r2SCAN+D3 predicts that ZrSb3 (P2_1/m) has a computed Eg of 0.00 eV.